Computed values

C10H6CuN4O4 (P2_1/c, #14) by r²SCAN+rVV10 shifted to the HSE06 gap → onset of direct absorption at 1 per μm 4.14 eV, computed onset above band gap 0.48 eV, onset of direct absorption at 10 per μm 4.51 eV, direct absorption at 589 nm 0.00 per μm, efficiency of an ideal solar cell 0.5 μm thick by direct absorption 0.0 %
RaSbO2Br (Cmcm) by r²SCAN shifted to the HSE06 gap → onset of direct absorption at 1 per μm 4.39 eV, computed onset above band gap 0.79 eV, onset of direct absorption at 10 per μm 5.16 eV, direct absorption at 589 nm 0.00 per μm, efficiency of an ideal solar cell 0.5 μm thick by direct absorption 0.1 %
C16H28Mg3N2O24 (P-1, #2) by r²SCAN+rVV10 shifted to the HSE06 gap → onset of direct absorption at 1 per μm 4.48 eV, computed onset above band gap 0.00 eV, onset of direct absorption at 10 per μm 4.85 eV, direct absorption at 589 nm 0.00 per μm, efficiency of an ideal solar cell 0.5 μm thick by direct absorption 0.0 %
KDy(CO3)2 (C2/c, #15) by r²SCAN shifted to the HSE06 gap (remark: 4f levels left out) → onset of direct absorption at 1 per μm 7.06 eV, computed onset above band gap 0.82 eV, onset of direct absorption at 10 per μm 7.69 eV, direct absorption at 589 nm 0.00 per μm, efficiency of an ideal solar cell 0.5 μm thick by direct absorption 0.0 %
RbLaSi(CN2)4 (I-4, #82) by r²SCAN shifted to the HSE06 gap → onset of direct absorption at 1 per μm 5.71 eV, computed onset above band gap 0.08 eV, onset of direct absorption at 10 per μm 5.76 eV, direct absorption at 589 nm 0.00 per μm, efficiency of an ideal solar cell 0.5 μm thick by direct absorption 0.0 %
CdNi2F6 (P4_2/mnm, #136) by r²SCAN+U shifted to the HSE06 gap → onset of direct absorption at 1 per μm 6.32 eV, computed onset above band gap 0.99 eV, onset of direct absorption at 10 per μm 6.49 eV, direct absorption at 589 nm 0.00 per μm, efficiency of an ideal solar cell 0.5 μm thick by direct absorption 0.0 %
Ba2MgMo4(P2O7)4 (P1, #1) by r²SCAN+U shifted to the HSE06 gap → onset of direct absorption at 1 per μm 2.93 eV, computed onset above band gap 0.16 eV, onset of direct absorption at 10 per μm 5.64 eV, direct absorption at 589 nm 0.00 per μm, efficiency of an ideal solar cell 0.5 μm thick by direct absorption 3.0 %
LaIrF6 (P-31c, #163) by r²SCAN shifted to the HSE06 gap → onset of direct absorption at 1 per μm 4.66 eV, computed onset above band gap 0.03 eV, onset of direct absorption at 10 per μm 5.48 eV, direct absorption at 589 nm 0.00 per μm, efficiency of an ideal solar cell 0.5 μm thick by direct absorption 0.0 %
C10H10N4O6 (Fdd2, #43) by r²SCAN+rVV10 shifted to the HSE06 gap → onset of direct absorption at 1 per μm 3.44 eV, computed onset above band gap 0.05 eV, onset of direct absorption at 10 per μm 4.75 eV, direct absorption at 589 nm 0.00 per μm, efficiency of an ideal solar cell 0.5 μm thick by direct absorption 1.2 %
K3IBr2 (P-3m1, #164) by r²SCAN shifted to the HSE06 gap + SOC → onset of direct absorption at 1 per μm 4.88 eV, computed onset above band gap 0.34 eV, onset of direct absorption at 10 per μm 6.03 eV, direct absorption at 589 nm 0.00 per μm, efficiency of an ideal solar cell 0.5 μm thick by direct absorption 0.0 %
NH4Zr2(PO4)3 (R3c) by r²SCAN shifted to the HSE06 gap → onset of direct absorption at 1 per μm 6.47 eV, computed onset above band gap 0.16 eV, onset of direct absorption at 10 per μm 6.59 eV, direct absorption at 589 nm 0.00 per μm, efficiency of an ideal solar cell 0.5 μm thick by direct absorption 0.0 %
CePu4O10 (I4/mmm, #139) by r²SCAN shifted to the HSE06 gap → onset of direct absorption at 1 per μm 2.91 eV, computed onset above band gap 0.28 eV, onset of direct absorption at 10 per μm 3.20 eV, direct absorption at 589 nm 0.00 per μm, efficiency of an ideal solar cell 0.5 μm thick by direct absorption 5.5 %